r2SCAN run on amorphous FeSiBP (atomic ratio Fe:Si:B:P = 67:10:5:18) (remark: a learned potential made the glass) finished: harmonic cV at 100 K = 0.251 J/(g K), harmonic cV at 150 K = 0.355 J/(g K), harmonic cV at 200 K = 0.416 J/(g K), harmonic cV at 250 K = 0.452 J/(g K), harmonic cV at 300 K = 0.475 J/(g K), harmonic cV at 400 K = 0.500 J/(g K)
r2SCAN+rVV10 run on amorphous Si33Ge32S35 (remark: a learned potential made the glass) finished: harmonic cV at 100 K = 0.267 J/(g K), harmonic cV at 150 K = 0.362 J/(g K), harmonic cV at 200 K = 0.424 J/(g K), harmonic cV at 250 K = 0.465 J/(g K), harmonic cV at 300 K = 0.491 J/(g K), harmonic cV at 400 K = 0.522 J/(g K)
r2SCAN+rVV10 run on amorphous BN:H (57 at.% B, 38 at.% N and 5 at.% H, 3.420 g/cc) (remark: a learned potential made the glass; the glass is under strong stress) finished: harmonic cV at 100 K = 0.0622 J/(g K), harmonic cV at 150 K = 0.186 J/(g K), harmonic cV at 200 K = 0.355 J/(g K), harmonic cV at 250 K = 0.542 J/(g K), harmonic cV at 300 K = 0.729 J/(g K), harmonic cV at 400 K = 1.06 J/(g K)
r2SCAN+rVV10 run on amorphous C:H (75 at.% C and 25 at.% H, 2.478 g/cc) (remark: a learned potential made the glass) finished: harmonic cV at 100 K = 0.0981 J/(g K), harmonic cV at 150 K = 0.235 J/(g K), harmonic cV at 200 K = 0.403 J/(g K), harmonic cV at 250 K = 0.587 J/(g K), harmonic cV at 300 K = 0.774 J/(g K), harmonic cV at 400 K = 1.12 J/(g K)
r2SCAN+rVV10 run on amorphous GeTeSe (atomic ratio Ge:Te:Se = 23:48:29) (remark: a learned potential made the glass) finished: harmonic cV at 100 K = 0.186 J/(g K), harmonic cV at 150 K = 0.214 J/(g K), harmonic cV at 200 K = 0.227 J/(g K), harmonic cV at 250 K = 0.234 J/(g K), harmonic cV at 300 K = 0.238 J/(g K), harmonic cV at 400 K = 0.242 J/(g K)
r2SCAN+rVV10 run on amorphous AsSe (atomic ratio As:Se = 37:63) (remark: a learned potential made the glass) finished: harmonic cV at 100 K = 0.226 J/(g K), harmonic cV at 150 K = 0.268 J/(g K), harmonic cV at 200 K = 0.289 J/(g K), harmonic cV at 250 K = 0.300 J/(g K), harmonic cV at 300 K = 0.306 J/(g K), harmonic cV at 400 K = 0.313 J/(g K)
r2SCAN+rVV10 run on amorphous Si80Ge12P8 oxide (remark: a learned potential made the glass; the cells have voids) finished: harmonic cV at 100 K = 0.254 J/(g K), harmonic cV at 150 K = 0.393 J/(g K), harmonic cV at 200 K = 0.509 J/(g K), harmonic cV at 250 K = 0.606 J/(g K), harmonic cV at 300 K = 0.688 J/(g K), harmonic cV at 400 K = 0.814 J/(g K)
r2SCAN run on amorphous ZrZnCo (atomic ratio Zr:Zn:Co = 55:40:5) (remark: a learned potential made the glass) finished: harmonic cV at 500 K = 0.309 J/(g K), harmonic cV at 600 K = 0.310 J/(g K)